Compound, System, Method, Remark, Result
pseudomorphic Si0.5Ge0.5/Si(001), "Si vacancy (charge -1; spin moment 1 μB; 4.9 Å into the Si0.5Ge0.5 from the interface; nearest its centre are Si at 1.9 Å, Si at 1.9 Å and Ge at 2.0 Å) in a stack", PBEsol on HSE06 geometries, atoms' shifts narrowly missed their lab check; one small model of the interface, "initial-state ΔBE(Si 2p) due to the defect (avg. of 2 atoms, 1.9 Å from defect center) 0.30 eV; defect-induced Ge 2p BE shift in the initial-state approximation (one atom, 2.0 Å from the defect center) -0.47 eV; defect-induced Ge 2p BE shift in the initial-state approximation (one atom, 2.1 Å from the defect center) -0.48 eV; defect-induced Si 2p BE shift in the initial-state approximation (one atom, 3.5 Å from the defect center) 0.14 eV; defect-induced Ge 2p BE shift in the initial-state approximation (one atom, 3.5 Å from the defect center) -0.07 eV; initial-state ΔBE(Ge 2p) due to the defect (avg. of 2 atoms, 3.7 Å from defect center) -0.21 eV"
SiO2/Si(110) stack, "Si vacancy (charge -2; 2.9 Å into the Si from the interface; nearest its centre are Si at 1.3 Å, Si at 2.1 Å and Si at 2.1 Å) in a stack", PBEsol on HSE06 geometries, atoms' shifts narrowly missed their lab check; one small model of the interface, "defect-induced Si 2p BE shift in the initial-state approximation (one atom, 3.5 Å from the defect center) -0.62 eV; change in Si 2p binding energy on introducing the defect (initial-state model, single atom, lower in value of 2 kinds of site 3.6 Å from the defect centre) -0.68 eV; initial-state Si 2p BE shift due to the defect for the atom with the higher of 2 distinct values 3.6 Å from its center -0.50 eV; defect-induced Si 2p BE shift in the initial-state approximation (one atom, 3.7 Å from the defect center) -0.52 eV; initial-state ΔBE(Si 2p) due to the defect (avg. of 3 atoms, 3.8 Å from defect center) -0.67 eV; initial-state contribution to the defect-induced Si 2p binding-energy shift ΔEB, averaged over 2 atoms 3.9 Å from the defect center (algebraically lower of 2 distinct shifts at that distance) -0.66 eV"
layer of SiO2 on top of Si3N4, "Si dangling bond (backed by three N) with Sb in place of the Si (charge +1; spin moment 1 μB; 6.7 Å into the amorphous Si3N4 from the interface; nearest its centre are Sb at 0.0 Å, N at 2.0 Å and N at 2.0 Å) in a stack", PBEsol on HSE06 geometries, atoms' shifts narrowly missed their lab check; one small model of the interface, "initial-state Si 2p BE shift due to the defect for the atom with the higher of 2 distinct values 3.5 Å from its center 0.62 eV; defect-induced N 1s BE shift in the initial-state approximation (one atom, 3.5 Å from the defect center) 0.45 eV; defect-induced N 1s BE shift in the initial-state approximation (one atom, 3.6 Å from the defect center) 0.57 eV"